DFT results

Compound, Case, Theory, Remark, "Arrhenius activation energy E_a with the adsorbed state as initial state, T = 250 °C [eV]", "log10 k_fwd (k_fwd in s⁻¹, adsorbed reactant) at 250 °C", "lg(k_rev/s⁻¹), T = 250 °C", log10 of the reaction probability per impingement at T = 250 °C
"methylated amorphous SiO2 as a model for SiOCH, with 2.8 Si–CH3 nm⁻² and 1.4 OH nm⁻²", "reaction O-H* + Hf(NMe2)4 → O-Hf(NMe2)3* + HNMe2 (Hf(NMe2)4 = tetrakis(dimethylamido)hafnium) at a full inhibitor layer of bis(dimethylamino)dimethylsilane (bound by SiMe2(NMe2)2 + H* → SiC4H12N* + C2H7N; 0.7 per nm²), 1.45 nm² surface unit cell, gas-phase pressure of 10 Pa", transition-state theory on rev-vdW-DF2//r2SCAN+rVV10, "not checked against measurements; from a constrained structure, not a true saddle; one patch of a glass that a learned potential made; the slab may have a lower form; the top may be a constrained point on the way into the layer; with estimated vibrations", 0.52, 4.9, 0.2, -8.3